Calculated properties

1. BaSrTi₂O₆ (Pmm2, no. 25): HSEsol theoretical band gap E_g 3.22 eV [measured: Ba0.5Sr0.5TiO3 (alloy, Pm-3m): optical gap = 3.96 eV (film)]
2. Sr₂HfSnO₆ (C2/m, no. 12), ε_biax = -1% in the (001) plane: MACE-MPA-0 (machine-learned potential) atomic volume 13.6 Å3/atom
3. geikielite (MgTiO₃) (R3̄, no. 148), in the unit cell of MgGeO₃: GGA-PBEsol mean NN distance 1.879 Å, avg. NN distance at the Ti site (6 neighbors) 1.958 Å
4. Ni6BGa2 (P-62m): GGA-PBE atomic volume 11.0 Å3/atom
5. ordered Ga₀.₅Al₀.₅As (P3m1, no. 156), ε_biax = -2.4% in the (0001) plane: HSEsol theoretical minimum direct energy gap 1.703 eV
6. BaPbSn2O6 (I-42m): GGA-PBE reciprocal of the direction-averaged inverse hole effective mass 1.786 m0
7. PbSrZr₂O₆ (P4/mmm, no. 123): BLYP (remark: doubtful) reciprocal of the direction-averaged inverse hole effective mass 1.634 m0
8. LiCdH₂ (P4/mmm, no. 123): GGA-PBEsol average DOS within approximately ±0.2 eV of the Fermi level 0.169 states/eV per atom, ⟨v_F⟩ 9.186 10⁵ m/s
9. BiSb₃Se₂Te₄, two-dimensional crystal, uniaxial strain ε_yy = -0.8%, y in-plane and ⊥ shortest lattice vector: GGA-PBEsol electron affinity (EA) 4.35 eV
10. 21R-SiC: GGA-PBE m_e* 0.52 m0 [measured: SiC (phase not stated): electron mass = 0.6 m_e]
11. FeCo₂NiB₄ (Pm, no. 6): DFT-LDA (remark: doubtful) average DOS within approximately ±0.2 eV of the Fermi level 0.236 states/eV per atom
12. lacunar spinel Mo₄GaSe₈: GGA-PBE net magnetic moment μ 0.07 μB per atom
13. SrYGaO₄ (I4mm, no. 107), under 8 GPa: GGA-PBE m_e* 0.57 m0
14. Cu₂Al₂SbPCl₂ (C2, no. 5), ε_biax = -0.8% in the (100) plane: GGA-PBE atomic volume 25.8 Å3/atom
15. W₂Mo₂S₅Se₃, two-dimensional crystal: r²SCAN (remark: doubtful) electron affinity (EA) 3.80 eV
16. Pt8In2Se (P4/mmm): DFT-LDA average DOS within approximately ±0.4 eV of the Fermi level 0.435 states/eV per atom